According to MACE-MPA-0 (machine-learned potential), Sr3ZrHf2O9 (P4/mmm) (-0.75% biaxial strain in the (110) plane) has a V/N of 14.3 Å3/atom.
According to DFT-PBE, AgLi6BiO6 (R-3m) has a V/N of 10.8 Å3/atom.
At the DFT-PBEsol level, TiTa2Si6 (C222) (-0.8% uniaxial strain along [100]) shows a V/N of 14.1 Å3/atom.
At the PET-OMat-S+D3(BJ) (machine-learned potential) level, CdZnTe2 (P3m1) shows a V/N of 31.4 Å3/atom.